DFT results

## ordered Sn0.6Si0.3Ge0.1 (R3m)
PBEsol+D3 results
computed E_gap: 0.0 eV

## K5CuO4 (C2/m)
PBEsol+U+D3(BJ) results
computed E_gap: 0.9 eV